Computed values

At the r2SCAN level, an O atom (bonded to 2 In and 1 Ga at 1.81 to 2.10 Å) in InGaZnO4 (amorphous, low density, 4.75 g/cm³) (pristine, quenched model 6) (remark: such values missed their lab check; a learned potential made the glass) shows a ¹⁷O quadrupole coupling C_Q (eQV_zz/h) of 4.39 MHz and an EFG asymmetry parameter η of 0.82.